Relaxed structures from a DFT study of the Ta vacancy at the ⟨100⟩ edge dislocation in Ta (Im-3m)

They can include metastable forms and reference structures, such as a clean host or a free molecule. Learned potentials proposed many of the starting structures, and made any amorphous part.

The defect in the dipole's cell (Ta407), relaxed in PBEsol with the first 198 atoms held:
407
Lattice="28.0768 0 0 0.112 27.8346 2.3206 0 0 9.2825" pbc="T T T"
Ta 1.74 1.215 2.318
Ta 12.309 1.242 2.318
Ta 5.327 1.472 2.318
Ta 8.729 1.502 2.318
Ta 17.715 3.101 2.318
Ta 21.093 3.052 2.319
Ta 24.468 3.122 2.318
Ta 14.313 3.249 2.318
Ta 27.883 3.274 2.318
Ta 3.347 3.497 2.319
Ta 10.697 3.538 2.317
Ta 7.019 3.828 2.317
Ta 16.106 5.436 2.319
Ta 19.435 5.353 2.319
Ta 22.764 5.365 2.319
Ta 26.097 5.458 2.318
Ta 1.37 5.593 2.318
Ta 12.763 5.572 2.317
Ta 4.778 5.749 2.321
Ta 9.258 5.774 2.313
Ta 17.836 7.697 2.318
Ta 21.106 7.659 2.319
Ta 24.381 7.711 2.319
Ta 14.589 7.81 2.318
Ta 27.636 7.831 2.318
Ta 2.739 8.019 2.319
Ta 11.427 8.005 2.315
Ta 5.71 8.284 2.317
Ta 8.484 8.375 2.315
Ta 0.963 10.323 2.319
Ta 13.211 10.316 2.317
Ta 4.005 10.595 2.318
Ta 10.188 10.617 2.316
Ta 7.082 10.804 2.316
Ta 5.515 13.109 2.318
Ta 8.672 13.114 2.316
Ta 3.933 15.4 2.317
Ta 10.266 15.406 2.318
Ta 7.101 15.495 2.317
Ta 5.497 17.825 2.317
Ta 8.721 17.83 2.318
Ta 7.118 20.176 2.318
Ta 5.461 22.47 2.318
Ta 8.789 22.482 2.318
Ta 3.756 24.713 2.319
Ta 10.51 24.734 2.319
Ta 7.131 24.783 2.318
Ta 1.984 26.882 2.318
Ta 12.273 26.921 2.318
Ta 5.442 27.041 2.318
Ta 8.841 27.06 2.318
Ta 14.161 1.058 4.639
Ta 28.016 1.079 4.639
Ta 3.553 1.359 4.638
Ta 10.469 1.425 4.638
Ta 7.043 1.525 4.638
Ta 19.401 3.06 4.639
Ta 22.783 3.075 4.639
Ta 16.023 3.164 4.639
Ta 26.164 3.188 4.639
Ta 1.551 3.376 4.639
Ta 12.562 3.352 4.638
Ta 5.207 3.688 4.639
Ta 8.789 3.801 4.638
Ta 21.1 5.344 4.639
Ta 17.769 5.387 4.64
Ta 24.431 5.407 4.639
Ta 14.436 5.5 4.639
Ta 27.765 5.52 4.638
Ta 11.097 5.629 4.637
Ta 3.053 5.663 4.64
Ta 6.778 5.936 4.645
Ta 16.206 7.748 4.639
Ta 19.47 7.666 4.639
Ta 22.744 7.674 4.64
Ta 26.014 7.767 4.639
Ta 1.161 7.909 4.639
Ta 12.992 7.902 4.637
Ta 4.266 8.111 4.638
Ta 9.918 8.076 4.635
Ta 7.119 8.6 4.637
Ta 2.487 10.444 4.639
Ta 11.692 10.442 4.636
Ta 5.509 10.768 4.638
Ta 8.679 10.779 4.637
Ta 3.943 13.016 4.638
Ta 10.246 13.026 4.637
Ta 7.096 13.143 4.637
Ta 5.514 15.464 4.637
Ta 8.687 15.472 4.638
Ta 7.109 17.841 4.638
Ta 5.48 20.161 4.638
Ta 8.754 20.169 4.639
Ta 7.124 22.491 4.639
Ta 5.441 24.76 4.639
Ta 8.823 24.775 4.639
Ta 3.726 26.98 4.638
Ta 10.546 27.007 4.639
Ta 7.143 27.07 4.639
Ta 1.74 1.215 6.959
Ta 12.309 1.242 6.959
Ta 5.327 1.472 6.959
Ta 8.729 1.501 6.959
Ta 17.715 3.101 6.96
Ta 21.093 3.052 6.96
Ta 24.468 3.122 6.959
Ta 14.313 3.249 6.96
Ta 27.883 3.274 6.959
Ta 3.347 3.497 6.96
Ta 10.697 3.538 6.958
Ta 7.019 3.828 6.959
Ta 16.106 5.436 6.96
Ta 19.435 5.353 6.96
Ta 22.764 5.365 6.96
Ta 26.097 5.458 6.959
Ta 1.37 5.593 6.959
Ta 12.763 5.572 6.958
Ta 4.778 5.749 6.962
Ta 9.258 5.774 6.954
Ta 17.836 7.697 6.96
Ta 21.106 7.659 6.961
Ta 24.381 7.711 6.96
Ta 14.589 7.81 6.959
Ta 27.636 7.831 6.959
Ta 2.739 8.019 6.96
Ta 11.427 8.005 6.956
Ta 5.71 8.284 6.958
Ta 8.484 8.375 6.956
Ta 0.963 10.323 6.96
Ta 13.211 10.316 6.958
Ta 4.005 10.595 6.959
Ta 10.188 10.617 6.957
Ta 7.082 10.804 6.958
Ta 5.515 13.109 6.959
Ta 8.672 13.114 6.957
Ta 3.933 15.4 6.958
Ta 10.266 15.406 6.959
Ta 7.101 15.495 6.958
Ta 5.497 17.825 6.958
Ta 8.721 17.83 6.959
Ta 7.118 20.176 6.959
Ta 5.461 22.47 6.96
Ta 8.789 22.482 6.959
Ta 3.756 24.713 6.96
Ta 10.51 24.734 6.96
Ta 7.131 24.783 6.959
Ta 1.984 26.882 6.959
Ta 12.273 26.921 6.959
Ta 5.442 27.041 6.959
Ta 8.841 27.06 6.96
Ta 14.162 1.058 9.28
Ta 28.016 1.079 9.28
Ta 3.553 1.359 9.279
Ta 10.469 1.425 9.279
Ta 7.043 1.525 9.279
Ta 19.401 3.06 9.28
Ta 22.783 3.075 9.28
Ta 16.023 3.164 9.28
Ta 26.164 3.188 9.28
Ta 1.551 3.376 9.28
Ta 12.562 3.352 9.279
Ta 5.206 3.688 9.28
Ta 8.789 3.801 9.279
Ta 21.1 5.343 9.28
Ta 17.769 5.387 9.281
Ta 24.431 5.407 9.279
Ta 14.436 5.5 9.28
Ta 27.765 5.52 9.279
Ta 11.097 5.629 9.277
Ta 3.053 5.663 9.281
Ta 6.778 5.936 9.285
Ta 16.206 7.748 9.28
Ta 19.47 7.666 9.28
Ta 22.744 7.674 9.281
Ta 26.014 7.767 9.28
Ta 1.161 7.909 9.28
Ta 12.992 7.902 9.277
Ta 4.266 8.111 9.279
Ta 9.918 8.076 9.276
Ta 7.119 8.6 9.277
Ta 2.487 10.444 9.28
Ta 11.692 10.442 9.277
Ta 5.509 10.768 9.279
Ta 8.679 10.779 9.277
Ta 3.943 13.016 9.279
Ta 10.246 13.026 9.278
Ta 7.096 13.143 9.278
Ta 5.514 15.464 9.278
Ta 8.687 15.472 9.279
Ta 7.109 17.841 9.278
Ta 5.48 20.161 9.279
Ta 8.754 20.169 9.28
Ta 7.125 22.491 9.279
Ta 5.441 24.76 9.28
Ta 8.823 24.775 9.28
Ta 3.726 26.98 9.279
Ta 10.546 27.007 9.279
Ta 7.143 27.07 9.279
Ta 19.824 19.422 2.135
Ta 22.41 19.611 2.195
Ta 19.385 0.774 2.318
Ta 22.784 0.792 2.319
Ta 15.951 0.911 2.319
Ta 26.235 0.948 2.319
Ta 19.507 10.01 2.316
Ta 22.728 10.017 2.317
Ta 16.317 10.119 2.316
Ta 25.921 10.134 2.318
Ta 17.96 12.434 2.317
Ta 21.125 12.352 2.319
Ta 24.29 12.452 2.317
Ta 14.855 12.642 2.317
Ta 27.396 12.656 2.316
Ta 2.398 12.888 2.318
Ta 11.79 12.894 2.317
Ta 19.547 14.724 2.309
Ta 22.713 14.743 2.311
Ta 16.452 14.952 2.31
Ta 25.794 14.983 2.308
Ta 0.797 15.208 2.317
Ta 13.386 15.208 2.318
Ta 18.077 17.225 2.295
Ta 24.153 17.292 2.287
Ta 15.039 17.527 2.311
Ta 27.215 17.532 2.308
Ta 2.288 17.706 2.32
Ta 11.916 17.72 2.321
Ta 16.844 19.819 2.323
Ta 25.424 19.835 2.321
Ta 0.574 19.999 2.319
Ta 13.652 20.022 2.319
Ta 3.839 20.119 2.319
Ta 10.393 20.137 2.318
Ta 23.417 22.074 2.281
Ta 15.486 22.247 2.312
Ta 26.848 22.229 2.32
Ta 2.124 22.371 2.321
Ta 12.129 22.397 2.318
Ta 21.194 23.991 2.305
Ta 17.568 24.256 2.311
Ta 24.865 24.323 2.294
Ta 0.34 24.558 2.322
Ta 13.928 24.58 2.318
Ta 19.496 26.319 2.316
Ta 22.892 26.344 2.307
Ta 15.932 26.574 2.317
Ta 26.475 26.61 2.313
Ta 21.149 17.004 2.377
Ta 19.034 21.976 2.378
Ta 17.677 0.824 4.641
Ta 21.084 0.758 4.644
Ta 24.494 0.85 4.646
Ta 17.903 10.049 4.639
Ta 21.117 9.991 4.641
Ta 24.332 10.064 4.641
Ta 14.753 10.213 4.638
Ta 27.492 10.227 4.64
Ta 19.539 12.357 4.64
Ta 22.713 12.371 4.641
Ta 16.4 12.527 4.639
Ta 25.851 12.546 4.639
Ta 0.857 12.774 4.639
Ta 13.322 12.767 4.639
Ta 21.13 14.697 4.64
Ta 17.99 14.812 4.641
Ta 24.27 14.841 4.639
Ta 14.926 15.087 4.64
Ta 27.33 15.097 4.639
Ta 2.351 15.315 4.638
Ta 11.838 15.321 4.639
Ta 19.54 17.076 4.64
Ta 22.711 17.111 4.639
Ta 16.572 17.407 4.641
Ta 25.68 17.429 4.639
Ta 0.692 17.626 4.639
Ta 13.5 17.633 4.639
Ta 3.885 17.777 4.637
Ta 10.328 17.79 4.639
Ta 21.051 19.332 4.641
Ta 18.356 19.734 4.642
Ta 23.865 19.751 4.64
Ta 15.259 19.934 4.641
Ta 27.024 19.934 4.638
Ta 2.195 20.061 4.639
Ta 12.031 20.084 4.639
Ta 21.517 21.964 4.636
Ta 17.15 22.178 4.641
Ta 25.144 22.164 4.639
Ta 0.444 22.307 4.639
Ta 13.806 22.328 4.639
Ta 3.788 22.423 4.639
Ta 10.462 22.447 4.638
Ta 19.451 24.043 4.64
Ta 23.043 24.165 4.64
Ta 15.691 24.469 4.64
Ta 26.65 24.452 4.639
Ta 2.056 24.644 4.639
Ta 12.209 24.667 4.639
Ta 21.188 26.319 4.64
Ta 17.757 26.403 4.64
Ta 24.67 26.472 4.64
Ta 0.198 26.75 4.639
Ta 14.074 26.766 4.639
Ta 21.151 17.003 6.903
Ta 19.037 21.975 6.906
Ta 19.38 0.768 6.96
Ta 22.787 0.785 6.96
Ta 15.95 0.909 6.96
Ta 26.23 0.943 6.96
Ta 19.507 10.01 6.963
Ta 22.727 10.017 6.963
Ta 16.316 10.12 6.96
Ta 25.921 10.135 6.962
Ta 17.961 12.435 6.962
Ta 21.125 12.352 6.961
Ta 24.291 12.452 6.963
Ta 14.856 12.643 6.96
Ta 27.396 12.655 6.962
Ta 2.398 12.888 6.959
Ta 11.789 12.894 6.957
Ta 19.548 14.724 6.972
Ta 22.714 14.742 6.967
Ta 16.452 14.953 6.97
Ta 25.794 14.983 6.971
Ta 0.798 15.208 6.962
Ta 13.386 15.207 6.96
Ta 18.076 17.225 6.986
Ta 24.153 17.291 6.991
Ta 15.039 17.527 6.97
Ta 27.215 17.531 6.971
Ta 2.288 17.706 6.956
Ta 11.917 17.72 6.959
Ta 16.845 19.82 6.961
Ta 25.426 19.835 6.957
Ta 0.573 19.998 6.959
Ta 13.652 20.022 6.961
Ta 3.839 20.119 6.958
Ta 10.393 20.138 6.959
Ta 23.416 22.073 6.997
Ta 15.485 22.247 6.968
Ta 26.848 22.23 6.959
Ta 2.124 22.371 6.958
Ta 12.129 22.397 6.959
Ta 21.194 23.991 6.974
Ta 17.568 24.256 6.968
Ta 24.864 24.323 6.984
Ta 0.34 24.558 6.956
Ta 13.928 24.58 6.959
Ta 19.497 26.319 6.963
Ta 22.892 26.344 6.972
Ta 15.933 26.574 6.962
Ta 26.475 26.611 6.966
Ta 22.409 19.61 7.085
Ta 19.822 19.422 7.151
Ta 17.678 0.824 9.278
Ta 21.084 0.757 9.276
Ta 24.494 0.85 9.276
Ta 21.118 9.999 9.282
Ta 17.903 10.05 9.28
Ta 24.331 10.067 9.282
Ta 14.751 10.211 9.28
Ta 27.492 10.226 9.281
Ta 19.542 12.376 9.282
Ta 22.709 12.393 9.282
Ta 16.4 12.529 9.28
Ta 25.849 12.552 9.281
Ta 0.863 12.768 9.28
Ta 13.315 12.761 9.279
Ta 21.133 14.739 9.281
Ta 18.011 14.84 9.281
Ta 24.236 14.884 9.281
Ta 14.918 15.08 9.28
Ta 27.332 15.094 9.281
Ta 2.358 15.313 9.279
Ta 11.832 15.32 9.28
Ta 19.668 17.202 9.281
Ta 22.554 17.286 9.281
Ta 16.569 17.38 9.282
Ta 25.666 17.408 9.28
Ta 0.713 17.621 9.28
Ta 13.482 17.628 9.281
Ta 3.889 17.779 9.278
Ta 10.325 17.792 9.28
Ta 18.341 19.747 9.284
Ta 23.902 19.782 9.279
Ta 15.248 19.924 9.283
Ta 27.048 19.915 9.28
Ta 2.204 20.062 9.28
Ta 12.029 20.088 9.28
Ta 21.141 21.528 9.279
Ta 17.194 22.173 9.281
Ta 25.199 22.169 9.28
Ta 0.461 22.302 9.281
Ta 13.805 22.328 9.28
Ta 3.791 22.424 9.281
Ta 10.461 22.449 9.279
Ta 19.465 23.974 9.28
Ta 22.896 24.013 9.281
Ta 15.697 24.454 9.28
Ta 26.7 24.459 9.281
Ta 2.061 24.644 9.28
Ta 12.21 24.669 9.28
Ta 21.184 26.273 9.281
Ta 17.763 26.392 9.281
Ta 24.64 26.426 9.281
Ta 0.214 26.758 9.28
Ta 14.073 26.767 9.279

The defect in the dipole's cell (Ta407), relaxed in PBEsol with the first 194 atoms held:
407
Lattice="28.0768 0 0 0.112 27.8346 2.3206 0 0 9.2825" pbc="T T T"
Ta 19.383 0.775 2.318
Ta 22.782 0.793 2.319
Ta 15.951 0.914 2.319
Ta 26.24 0.953 2.319
Ta 17.715 3.101 2.318
Ta 21.093 3.052 2.319
Ta 24.468 3.122 2.318
Ta 14.313 3.249 2.318
Ta 27.883 3.274 2.318
Ta 3.347 3.497 2.319
Ta 10.697 3.538 2.317
Ta 7.019 3.828 2.317
Ta 16.106 5.436 2.319
Ta 19.435 5.353 2.319
Ta 22.764 5.365 2.319
Ta 26.097 5.458 2.318
Ta 1.37 5.593 2.318
Ta 12.763 5.572 2.317
Ta 4.778 5.749 2.321
Ta 9.258 5.774 2.313
Ta 17.836 7.697 2.318
Ta 21.106 7.659 2.319
Ta 24.381 7.711 2.319
Ta 14.589 7.81 2.318
Ta 27.636 7.831 2.318
Ta 2.739 8.019 2.319
Ta 11.427 8.005 2.315
Ta 5.71 8.284 2.317
Ta 8.484 8.375 2.315
Ta 19.503 10.005 2.319
Ta 22.727 10.01 2.32
Ta 16.317 10.117 2.317
Ta 25.921 10.127 2.32
Ta 0.963 10.323 2.319
Ta 13.211 10.316 2.317
Ta 21.123 12.34 2.32
Ta 17.958 12.429 2.319
Ta 24.292 12.435 2.32
Ta 19.552 14.721 2.321
Ta 22.71 14.726 2.319
Ta 21.143 17.031 2.32
Ta 19.74 19.46 2.322
Ta 22.514 19.551 2.32
Ta 18.967 22.061 2.325
Ta 23.446 22.086 2.318
Ta 21.206 24.007 2.319
Ta 19.495 26.333 2.319
Ta 22.897 26.362 2.319
Ta 17.678 0.828 4.639
Ta 21.081 0.765 4.639
Ta 24.498 0.855 4.64
Ta 19.401 3.06 4.639
Ta 22.783 3.075 4.639
Ta 16.023 3.164 4.639
Ta 26.164 3.188 4.639
Ta 1.551 3.376 4.639
Ta 12.562 3.352 4.638
Ta 5.207 3.688 4.639
Ta 8.789 3.801 4.638
Ta 21.1 5.344 4.639
Ta 17.769 5.387 4.64
Ta 24.431 5.407 4.639
Ta 14.436 5.5 4.639
Ta 27.765 5.52 4.638
Ta 11.097 5.629 4.637
Ta 3.053 5.663 4.64
Ta 6.778 5.936 4.645
Ta 16.206 7.748 4.639
Ta 19.47 7.666 4.639
Ta 22.744 7.674 4.64
Ta 26.014 7.767 4.639
Ta 1.161 7.909 4.639
Ta 12.992 7.902 4.637
Ta 4.266 8.111 4.638
Ta 9.918 8.076 4.635
Ta 7.119 8.6 4.637
Ta 17.903 10.046 4.639
Ta 21.115 9.994 4.641
Ta 24.33 10.056 4.641
Ta 14.75 10.207 4.638
Ta 27.495 10.216 4.64
Ta 19.537 12.363 4.64
Ta 22.71 12.371 4.641
Ta 16.396 12.52 4.639
Ta 25.858 12.526 4.64
Ta 21.129 14.691 4.641
Ta 17.979 14.809 4.641
Ta 24.281 14.818 4.64
Ta 19.545 17.056 4.641
Ta 22.715 17.067 4.64
Ta 21.105 19.235 4.641
Ta 21.446 21.899 4.638
Ta 19.435 24.034 4.64
Ta 23.018 24.146 4.639
Ta 21.181 26.31 4.64
Ta 17.755 26.41 4.64
Ta 24.671 26.476 4.64
Ta 19.383 0.775 6.96
Ta 22.782 0.793 6.96
Ta 15.951 0.914 6.96
Ta 26.24 0.953 6.96
Ta 17.715 3.101 6.96
Ta 21.093 3.052 6.96
Ta 24.468 3.122 6.959
Ta 14.313 3.249 6.96
Ta 27.883 3.274 6.959
Ta 3.347 3.497 6.96
Ta 10.697 3.538 6.958
Ta 7.019 3.828 6.959
Ta 16.106 5.436 6.96
Ta 19.435 5.353 6.96
Ta 22.764 5.365 6.96
Ta 26.097 5.458 6.959
Ta 1.37 5.593 6.959
Ta 12.763 5.572 6.958
Ta 4.778 5.749 6.962
Ta 9.258 5.774 6.954
Ta 17.836 7.697 6.96
Ta 21.106 7.659 6.961
Ta 24.381 7.711 6.96
Ta 14.589 7.81 6.959
Ta 27.636 7.831 6.959
Ta 2.739 8.019 6.96
Ta 11.427 8.005 6.956
Ta 5.71 8.284 6.958
Ta 8.484 8.375 6.956
Ta 19.503 10.005 6.96
Ta 22.727 10.01 6.962
Ta 16.317 10.117 6.959
Ta 25.921 10.127 6.961
Ta 0.963 10.323 6.96
Ta 13.211 10.316 6.958
Ta 21.123 12.34 6.962
Ta 17.958 12.429 6.96
Ta 24.292 12.435 6.961
Ta 19.552 14.721 6.962
Ta 22.71 14.726 6.961
Ta 21.143 17.031 6.961
Ta 19.741 19.461 6.963
Ta 22.515 19.551 6.961
Ta 18.966 22.062 6.966
Ta 23.446 22.086 6.959
Ta 21.206 24.007 6.961
Ta 19.495 26.333 6.96
Ta 22.897 26.362 6.96
Ta 17.678 0.828 9.28
Ta 21.081 0.765 9.28
Ta 24.498 0.855 9.281
Ta 19.401 3.06 9.28
Ta 22.783 3.075 9.28
Ta 16.023 3.164 9.28
Ta 26.164 3.188 9.28
Ta 1.551 3.376 9.28
Ta 12.562 3.352 9.279
Ta 5.206 3.688 9.28
Ta 8.789 3.801 9.279
Ta 21.1 5.343 9.28
Ta 17.769 5.387 9.281
Ta 24.431 5.407 9.279
Ta 14.436 5.5 9.28
Ta 27.765 5.52 9.279
Ta 11.097 5.629 9.277
Ta 3.053 5.663 9.281
Ta 6.778 5.936 9.285
Ta 16.206 7.748 9.28
Ta 19.47 7.666 9.28
Ta 22.744 7.674 9.281
Ta 26.014 7.767 9.28
Ta 1.161 7.909 9.28
Ta 12.992 7.902 9.277
Ta 4.266 8.111 9.279
Ta 9.918 8.076 9.276
Ta 7.119 8.6 9.277
Ta 17.903 10.046 9.279
Ta 21.115 9.994 9.281
Ta 24.33 10.056 9.282
Ta 14.75 10.207 9.279
Ta 27.495 10.216 9.28
Ta 19.537 12.363 9.281
Ta 22.71 12.371 9.282
Ta 16.395 12.52 9.279
Ta 25.858 12.526 9.28
Ta 21.129 14.691 9.282
Ta 17.979 14.809 9.282
Ta 24.282 14.818 9.281
Ta 19.545 17.056 9.282
Ta 22.715 17.067 9.281
Ta 21.105 19.235 9.282
Ta 21.447 21.899 9.277
Ta 19.435 24.034 9.281
Ta 23.018 24.146 9.28
Ta 21.181 26.31 9.28
Ta 17.755 26.41 9.281
Ta 24.671 26.476 9.281
Ta 1.74 1.213 2.318
Ta 12.309 1.242 2.317
Ta 5.328 1.468 2.321
Ta 8.728 1.498 2.321
Ta 4.005 10.596 2.318
Ta 10.188 10.618 2.316
Ta 7.081 10.802 2.317
Ta 14.848 12.641 2.318
Ta 27.407 12.644 2.319
Ta 2.406 12.888 2.318
Ta 11.784 12.898 2.317
Ta 5.513 13.102 2.317
Ta 8.673 13.107 2.316
Ta 16.434 14.948 2.319
Ta 25.823 14.955 2.319
Ta 0.825 15.199 2.319
Ta 13.367 15.204 2.319
Ta 3.942 15.407 2.317
Ta 10.256 15.415 2.317
Ta 7.1 15.491 2.317
Ta 18.033 17.218 2.32
Ta 24.222 17.24 2.319
Ta 15.001 17.522 2.32
Ta 27.272 17.515 2.318
Ta 2.317 17.716 2.317
Ta 11.892 17.727 2.319
Ta 5.482 17.847 2.317
Ta 8.734 17.852 2.317
Ta 16.792 19.829 2.322
Ta 25.49 19.815 2.319
Ta 0.602 20.003 2.319
Ta 13.621 20.023 2.319
Ta 3.881 20.125 2.317
Ta 10.351 20.137 2.318
Ta 7.119 20.175 2.317
Ta 26.866 22.24 2.319
Ta 15.448 22.26 2.319
Ta 2.15 22.369 2.319
Ta 5.451 22.445 2.317
Ta 12.096 22.391 2.317
Ta 8.8 22.457 2.316
Ta 17.523 24.296 2.319
Ta 24.882 24.336 2.318
Ta 0.352 24.556 2.318
Ta 13.903 24.581 2.318
Ta 3.771 24.705 2.318
Ta 10.496 24.727 2.318
Ta 7.132 24.797 2.317
Ta 15.91 26.589 2.319
Ta 26.491 26.617 2.319
Ta 1.989 26.873 2.317
Ta 12.27 26.913 2.317
Ta 5.439 27.048 2.317
Ta 8.844 27.066 2.317
Ta 14.158 1.056 4.638
Ta 28.02 1.075 4.639
Ta 3.551 1.355 4.638
Ta 10.472 1.422 4.638
Ta 7.042 1.522 4.638
Ta 2.487 10.446 4.64
Ta 11.692 10.444 4.637
Ta 5.51 10.773 4.641
Ta 8.678 10.783 4.639
Ta 0.869 12.763 4.64
Ta 13.312 12.762 4.64
Ta 3.944 13.021 4.64
Ta 10.244 13.032 4.638
Ta 7.096 13.154 4.635
Ta 14.902 15.082 4.64
Ta 27.364 15.079 4.64
Ta 2.377 15.319 4.64
Ta 11.818 15.328 4.641
Ta 5.507 15.463 4.647
Ta 8.692 15.472 4.649
Ta 16.53 17.394 4.64
Ta 25.738 17.391 4.637
Ta 0.739 17.626 4.642
Ta 13.463 17.635 4.644
Ta 3.921 17.795 4.649
Ta 7.107 17.794 4.577
Ta 23.959 19.725 4.639
Ta 18.306 19.761 4.643
Ta 15.23 19.933 4.64
Ta 27.064 19.925 4.638
Ta 2.23 20.066 4.624
Ta 11.997 20.084 4.625
Ta 17.124 22.207 4.64
Ta 25.174 22.172 4.637
Ta 0.472 22.307 4.641
Ta 13.776 22.327 4.64
Ta 10.425 22.43 4.648
Ta 7.128 22.542 4.578
Ta 15.653 24.48 4.638
Ta 26.682 24.455 4.638
Ta 2.078 24.633 4.639
Ta 12.187 24.659 4.639
Ta 0.216 26.751 4.641
Ta 14.056 26.773 4.64
Ta 3.73 26.973 4.64
Ta 10.545 27.002 4.64
Ta 7.142 27.061 4.635
Ta 10.29 17.808 4.653
Ta 5.562 20.163 4.736
Ta 8.668 20.173 4.739
Ta 3.826 22.408 4.65
Ta 5.436 24.758 4.656
Ta 8.832 24.775 4.655
Ta 1.74 1.213 6.959
Ta 12.309 1.242 6.959
Ta 5.328 1.468 6.955
Ta 8.728 1.497 6.955
Ta 4.004 10.598 6.959
Ta 10.189 10.62 6.958
Ta 7.081 10.805 6.958
Ta 14.85 12.64 6.959
Ta 27.405 12.643 6.96
Ta 2.407 12.887 6.96
Ta 11.782 12.897 6.958
Ta 5.519 13.118 6.959
Ta 8.666 13.125 6.957
Ta 16.436 14.947 6.961
Ta 25.822 14.955 6.96
Ta 0.828 15.2 6.959
Ta 13.364 15.206 6.96
Ta 3.95 15.423 6.958
Ta 10.245 15.434 6.959
Ta 7.099 15.531 6.957
Ta 18.036 17.219 6.961
Ta 24.22 17.24 6.96
Ta 15.014 17.519 6.961
Ta 27.261 17.511 6.96
Ta 2.32 17.7 6.959
Ta 11.887 17.712 6.96
Ta 5.576 17.947 6.957
Ta 8.633 17.961 6.959
Ta 16.792 19.831 6.963
Ta 25.491 19.817 6.959
Ta 0.589 20.001 6.96
Ta 13.635 20.024 6.961
Ta 3.779 20.118 6.959
Ta 10.451 20.135 6.958
Ta 26.856 22.24 6.96
Ta 5.559 22.347 6.957
Ta 15.459 22.263 6.961
Ta 2.142 22.381 6.96
Ta 8.703 22.374 6.959
Ta 12.105 22.405 6.959
Ta 17.523 24.297 6.96
Ta 24.881 24.336 6.959
Ta 0.351 24.553 6.959
Ta 13.903 24.58 6.959
Ta 3.784 24.679 6.959
Ta 10.487 24.706 6.959
Ta 7.135 24.752 6.958
Ta 15.912 26.591 6.96
Ta 26.488 26.618 6.96
Ta 1.994 26.87 6.958
Ta 12.267 26.911 6.958
Ta 5.446 27.031 6.958
Ta 8.837 27.053 6.959
Ta 5.564 20.162 9.177
Ta 8.671 20.172 9.178
Ta 14.16 1.057 9.28
Ta 28.018 1.077 9.281
Ta 3.553 1.355 9.279
Ta 10.47 1.422 9.279
Ta 7.043 1.528 9.279
Ta 2.487 10.445 9.281
Ta 11.692 10.444 9.277
Ta 5.51 10.773 9.277
Ta 8.678 10.783 9.276
Ta 0.869 12.762 9.279
Ta 13.311 12.762 9.278
Ta 3.944 13.021 9.279
Ta 10.244 13.033 9.277
Ta 7.096 13.154 9.281
Ta 14.902 15.082 9.28
Ta 27.364 15.079 9.28
Ta 2.376 15.319 9.278
Ta 11.818 15.328 9.278
Ta 5.507 15.463 9.267
Ta 8.691 15.473 9.268
Ta 16.53 17.394 9.284
Ta 25.739 17.391 9.281
Ta 0.74 17.626 9.276
Ta 13.464 17.636 9.277
Ta 3.921 17.796 9.266
Ta 7.105 17.794 9.338
Ta 10.292 17.808 9.267
Ta 23.959 19.724 9.28
Ta 18.306 19.76 9.284
Ta 15.231 19.933 9.284
Ta 27.064 19.926 9.282
Ta 2.23 20.066 9.294
Ta 11.997 20.084 9.294
Ta 17.124 22.207 9.284
Ta 25.174 22.173 9.281
Ta 0.472 22.307 9.279
Ta 13.776 22.327 9.278
Ta 3.827 22.407 9.268
Ta 10.426 22.431 9.268
Ta 7.127 22.542 9.337
Ta 15.653 24.48 9.282
Ta 26.682 24.455 9.281
Ta 2.078 24.633 9.279
Ta 12.187 24.659 9.279
Ta 5.435 24.757 9.261
Ta 8.832 24.775 9.262
Ta 0.216 26.751 9.277
Ta 14.057 26.773 9.277
Ta 3.729 26.973 9.276
Ta 10.545 27.002 9.277
Ta 7.143 27.061 9.283
